Simulation summary

Formula & Symmetry & Case & Functional & Remark & Result \\
\hline
trigonal BaFeSbO$_{6}$ & P312 & cell parameters taken from BaRuSbO$_{6}$ & r2SCAN & - & theoretical energy gap 1.2 eV \\
trigonal FeC$_{6}$Ge$_{2}$N$_{6}$ & P$\bar{3}$ & at 2 GPa & GLLB-SC & doubtful: the cells may differ in a second way, such as a distortion that only some of them made, so their differences needn't come from the stated change & theoretical minimum vertical band gap 5.580 eV \\
Ba2NiPtO6 & P3m1 & - & WC & doubtful: it includes the strain energy of another functional's geometry & formation enthalpy -1.7 eV per atom \\
hexagonal V$_{3}$HgN$_{2}$ & P6$_{3}$/mmc & - & PBEsol+DMFT & - & highest long-lived on-site d-electron moment in the paramagnetic (PM) phase 0.376 μ_B; max. instantaneous d moment 1.906 μ_B; quasiparticle mass enhancement 1.456 \\